With HSE06 hybrid DFT, we obtain for a neutral Zn vacancy (site 2 of 3) in Cd3Zn3S2Se4 (space group Pm) (24-atom cell) (remark: doubtful: the run may have ended in a false, metastable or unconverged electronic or spin state) a calculated largest spacing between adjacent energy levels near the Fermi level of 1.805 eV and a calculated occupied-unoccupied gap of 0.000 eV. Calculations on monoclinic SrCa<sub>8</sub>Mg<sub>4</sub> (space group No. 12) with DFT-LDA yield a density of states N(E) averaged over approximately E<sub>F</sub> ± 0.4 eV of 1.049 states/eV per atom. With optB88-vdW, we obtain for a neutral O-site vacancy (site 3 of 5) in monoclinic Ca<sub>2</sub>VMnO<sub>7</sub> (space group No. 8) (33-atom cell) (remark: doubtful) a calculated largest spacing between adjacent energy levels near the Fermi level of 1.151 eV. Calculations on a (100)-oriented surface of tetragonal Li<sub>3</sub>NbO<sub>4</sub> (space group No. 139) (10.2 Å film) with r2SCAN meta-GGA yield an ionization potential of 6.39 eV. Calculations on trigonal CuSbF<sub>6</sub> (space group No. 163) with DFT-LDA yield a density of states N(E) averaged over approximately E<sub>F</sub> ± 0.4 eV of 0.604 states/eV per atom. Calculations on a (100)-oriented surface of tetragonal TaMo<sub>6</sub> (space group No. 139) (7.9 Å film) with HSE06 hybrid DFT yield a calculated band gap of 0.00 eV. With DFT (PBEsol), we obtain for a Cu-for-Ni substitution in rhombohedral Ni<sub>2</sub>AgSn<sub>4</sub> (space group No. 166) (1 in 8) an energy of substitution of 0.67 eV. Calculations on the (100) surface of Hg5SeTe4 (space group I-4) (15.3 Å film) with DFT (PBEsol) yield a surface energy of 0.28 J/m^2. Calculations on a free-standing 2D crystal of monoclinic TaWS<sub>3</sub>Se (space group No. 8) (2 layers) with HSEsol yield a density of states N(E) averaged over approximately E<sub>F</sub> ± 0.2 eV of 0.318 states/eV per atom. With HSE06 hybrid DFT, we obtain for cubic MgPd<sub>2</sub>Cu (space group No. 225) a calculated band gap of 0.00 eV. Calculations on tetragonal TaNi<sub>4</sub>P<sub>2</sub> (space group No. 136) with GAM yield a density of states N(E) averaged over approximately E<sub>F</sub> ± 0.4 eV of 0.644 states/eV per atom. Calculations on monoclinic Zr<sub>3</sub>SSe<sub>3</sub>Te<sub>2</sub> (space group No. 8) with HSE06+D3(BJ) yield a calculated band gap of 0.34 eV. With MS1, we obtain for a Co-for-Ag substitution in orthorhombic AgAlO<sub>2</sub> (space group No. 33) (1 in 8) (remark: doubtful: the moment doesn't fit the electron count, so bands are partly filled on this k-mesh) a total spin moment per cell of 2.985 Bohr magnetons and a largest single-site spin moment (m<sub>max</sub>) of 2.683 Bohr magnetons. Calculations on a C-for-N substitution in tetragonal U<sub>2</sub>N<sub>2</sub>Te (space group No. 139) (1 in 10) with DFT (PBEsol) yield a density of states N(E) averaged over approximately E<sub>F</sub> ± 0.4 eV of 1.612 states/eV per atom, a spin polarisation of the electronic states near the Fermi level of 87.70 %, a total spin moment per cell of 18.97 Bohr magnetons and a largest single-site spin moment (m<sub>max</sub>) of 1.448 Bohr magnetons. Calculations on a (101)-oriented surface of tetragonal SrCu<sub>4</sub>Sn<sub>2</sub> (space group No. 140) (8.4 Å film) with rev-vdW-DF2 yield a density of states N(E) averaged over approximately E<sub>F</sub> ± 0.2 eV of 0.408 states/eV per atom. With HSE06+D3, we obtain for monoclinic AuBO<sub>2</sub> (space group No. 15) a mass per unit volume of 7.429 g/cc, an average distance from each atom to its closest neighbor of 1.623 Å, a cell length a of 5.952 Å, a cell parameter along the b axis of 9.371 Å, a unit-cell edge length c of 4.086 Å and an angle between the a and c axes of the conventional cell of 109.9 deg. Experimentally, SiO2 (amorphous) has an electron affinity of 0.9 eV (300 K, approximate). Calculations on a (0001)-oriented surface of α-quartz SiO<sub>2</sub> (5.5 Å film) with DFT (PBEsol) yield an E<sub>vac</sub> − E<sub>CBM</sub> of 4.77 eV. Calculations on tetragonal Mn<sub>8</sub>In (space group No. 139) with MACE-MPA-0 (machine-learned potential) yield a single-crystal elastic constant C44 of 95.96 GPa, a highest zone-center phonon frequency of the computed cell of 250.1 1/cm, a Hill-averaged Poisson ratio of 0.306, a longitudinal sound velocity v<sub>l</sub> (polycrystalline) of 5.271 km/s, a shear sound speed (polycrystalline) of 2.788 km/s and a Debye temperature Θ<sub>D</sub> from the average sound velocity of 401.6 K. Calculations on orthorhombic Ti<sub>2</sub>Ru (space group No. 63) with HISS yield a calculated band gap of 0.00 eV. With DFT (PBEsol), we obtain for a Zn-for-In substitution (site 2 of 2) in triclinic Rb<sub>4</sub>In<sub>2</sub>S<sub>5</sub> (space group No. 2) (1 in 8) a total spin moment per cell of 0.999 Bohr magnetons and a largest single-site spin moment (m<sub>max</sub>) of 0.193 Bohr magnetons. With rev-vdW-DF2, we obtain for a Na-for-In substitution in damiaoite (PtIn<sub>2</sub>) (1 in 16) (remark: doubtful) an energy of substitution of 0.25 eV. With optB88-vdW, we obtain for a neutral Se-site vacancy (site 2 of 3) in orthorhombic WMo<sub>3</sub>Se<sub>6</sub>Te<sub>2</sub> (space group No. 44) (24-atom cell, from the pure elements) (remark: doubtful: it includes the strain energy of another functional's geometry) a defect formation energy of 3.10 eV. Calculations on the (11-20) surface of CdHg2ZnS4 (space group P3m1) (10.1 Å film) with HSE06 hybrid DFT yield an E<sub>vac</sub> − E<sub>CBM</sub> of 4.31 eV. With DFT-LDA, we obtain for tetragonal Ca<sub>2</sub>ScRh<sub>7</sub>P<sub>3</sub> (space group No. 119) a density of states N(E) averaged over approximately E<sub>F</sub> ± 0.4 eV of 0.633 states/eV per atom. Calculations on a neutral H interstitial defect in trigonal MnNiCl<sub>6</sub> (space group No. 162) (24-atom cell, from the pure elements) with r2SCAN+rVV10 yield a defect formation energy of -0.41 eV. With HSE06 hybrid DFT, we obtain for a (001) film of LaPtGa2 (about 9 Å thick (on the ordered crystal's own axes)) a work function Φ of 3.91 eV. Calculations on Al2Ga2N3P (space group Pm) with r2SCAN meta-GGA yield a heat of formation of -0.82 eV/atom. With HSE06 hybrid DFT, we obtain for a (110)-oriented surface of orthorhombic SrCuMnSe<sub>3</sub> (space group No. 63) (11.2 Å film) (remark: doubtful: it includes the strain energy of another functional's geometry) a surface energy of 0.35 J/m^2. Calculations on a (110)-oriented surface of tetragonal VIr<sub>2</sub>Zn (space group No. 123) (3.9 Å film) with rev-vdW-DF2 yield a density of states N(E) averaged over approximately E<sub>F</sub> ± 0.2 eV of 0.768 states/eV per atom. With r2SCAN+D3(BJ)+SOC, we obtain for a (11-20)-oriented surface of hexagonal SrIn<sub>2</sub>N<sub>2</sub> (space group No. 194) (5.2 Å film) a surface energy of 1.47 J/m^2. With PET-OMat-S+D3(BJ) (machine-learned potential), we obtain for Al-site Pb (PbAl) (site 1 of 2) in montebrasite (LiHAlPO₅) (substituted fraction x = 1/4) an energy of substitution of 7.37 eV. With r2SCAN+D3(BJ), we obtain for tetragonal In<sub>2</sub>Sn<sub>2</sub>BiSb (space group No. 115) a calculated band gap of 0.00 eV.